{"compound": "near-interface V_Ga at the Al2O3/In0.5Ga0.5As(001) interface, As-terminated", "system": "2.4 Å into the In0.5Ga0.5As from interface 2, the lower As-terminated (001) face of In0.5Ga0.5As against Al2O3, at a site bonded to 4 As", "method": "HISS", "remark": "one site in one model; one charge is only metastable; not converged with the cell's size; the same calculation in HSE06 missed its lab check", "(-2/-3) charge transition level above the VBM of In0.5Ga0.5As [eV]": 0.99}